Simulation summary

r²SCAN+rVV10 predicts that amorphous Ge34Se51Te15 (remark: a learned potential made the glass) has a harmonic heat capacity (100 K) of 0.207 J/(g K), a harmonic heat capacity (150 K) of 0.246 J/(g K), a harmonic heat capacity (200 K) of 0.265 J/(g K), a harmonic heat capacity (250 K) of 0.275 J/(g K), a harmonic heat capacity (300 K) of 0.281 J/(g K) and a harmonic heat capacity (400 K) of 0.288 J/(g K).
r²SCAN+rVV10 gives a-Te₅₃As₃₉Ge₈ (remark: a learned potential made the glass) a harmonic heat capacity (100 K) of 0.186 J/(g K), a harmonic heat capacity (150 K) of 0.213 J/(g K), a harmonic heat capacity (200 K) of 0.225 J/(g K), a harmonic heat capacity (250 K) of 0.231 J/(g K), a harmonic heat capacity (300 K) of 0.234 J/(g K) and a harmonic heat capacity (400 K) of 0.238 J/(g K).
r²SCAN+rVV10 gives amorphous Sb30Si15Se55 (remark: a learned potential made the glass) a harmonic heat capacity (500 K) of 0.288 J/(g K) and a harmonic heat capacity (600 K) of 0.291 J/(g K).
r²SCAN+rVV10 predicts that amorphous Si51B32Ge17 oxide (remark: a learned potential made the glass; the cells have voids) has a harmonic heat capacity (100 K) of 0.270 J/(g K), a harmonic heat capacity (150 K) of 0.403 J/(g K), a harmonic heat capacity (200 K) of 0.516 J/(g K), a harmonic heat capacity (250 K) of 0.613 J/(g K), a harmonic heat capacity (300 K) of 0.695 J/(g K) and a harmonic heat capacity (400 K) of 0.824 J/(g K).
r2SCAN gives Fe₆₈B₃₂ metallic glass (remark: a learned potential made the glass) a harmonic heat capacity (100 K) of 0.218 J/(g K), a harmonic heat capacity (150 K) of 0.330 J/(g K), a harmonic heat capacity (200 K) of 0.405 J/(g K), a harmonic heat capacity (250 K) of 0.456 J/(g K), a harmonic heat capacity (300 K) of 0.490 J/(g K) and a harmonic heat capacity (400 K) of 0.532 J/(g K).
r2SCAN predicts that amorphous Ni59Ti25Nb9Zr7 (remark: a learned potential made the glass) has a harmonic heat capacity (100 K) of 0.241 J/(g K), a harmonic heat capacity (150 K) of 0.314 J/(g K), a harmonic heat capacity (200 K) of 0.349 J/(g K), a harmonic heat capacity (250 K) of 0.368 J/(g K), a harmonic heat capacity (300 K) of 0.379 J/(g K) and a harmonic heat capacity (400 K) of 0.391 J/(g K).
r²SCAN+rVV10 predicts that a-ZrO₂-Ta₂O₅-Al₂O₃-HfO₂ (molar ratio 43.5:18.4:17.7:20.4) (remark: a learned potential made the glass) has a harmonic heat capacity (500 K) of 0.456 J/(g K) and a harmonic heat capacity (600 K) of 0.474 J/(g K).
r²SCAN+rVV10 predicts that a-Te₅₇Ge₃₀Se₁₃ (remark: a learned potential made the glass) has a harmonic heat capacity (100 K) of 0.184 J/(g K), a harmonic heat capacity (150 K) of 0.209 J/(g K), a harmonic heat capacity (200 K) of 0.221 J/(g K), a harmonic heat capacity (250 K) of 0.227 J/(g K), a harmonic heat capacity (300 K) of 0.230 J/(g K) and a harmonic heat capacity (400 K) of 0.233 J/(g K).
r2SCAN gives Fe₇₀P₂₁Cr₉ metallic glass (remark: a learned potential made the glass) a harmonic heat capacity (100 K) of 0.257 J/(g K), a harmonic heat capacity (150 K) of 0.351 J/(g K), a harmonic heat capacity (200 K) of 0.401 J/(g K), a harmonic heat capacity (250 K) of 0.431 J/(g K), a harmonic heat capacity (300 K) of 0.448 J/(g K) and a harmonic heat capacity (400 K) of 0.467 J/(g K).
r²SCAN+rVV10 predicts that a-Si₀.₉₃Sr₀.₀₇O₀.₄₈N₀.₉₇ (remark: a learned potential made the glass) has a harmonic heat capacity (100 K) of 0.186 J/(g K), a harmonic heat capacity (150 K) of 0.326 J/(g K), a harmonic heat capacity (200 K) of 0.453 J/(g K), a harmonic heat capacity (250 K) of 0.564 J/(g K), a harmonic heat capacity (300 K) of 0.657 J/(g K) and a harmonic heat capacity (400 K) of 0.797 J/(g K).
r2SCAN predicts that Fe₅₂P₂₂Co₁₈B₈ metallic glass (remark: a learned potential made the glass) has a harmonic heat capacity (500 K) of 0.501 J/(g K) and a harmonic heat capacity (600 K) of 0.509 J/(g K).
r²SCAN+rVV10 gives a-Se₆₁As₂₃Te₁₆ (remark: a learned potential made the glass) a harmonic heat capacity (100 K) of 0.214 J/(g K), a harmonic heat capacity (150 K) of 0.249 J/(g K), a harmonic heat capacity (200 K) of 0.265 J/(g K), a harmonic heat capacity (250 K) of 0.273 J/(g K), a harmonic heat capacity (300 K) of 0.278 J/(g K) and a harmonic heat capacity (400 K) of 0.284 J/(g K).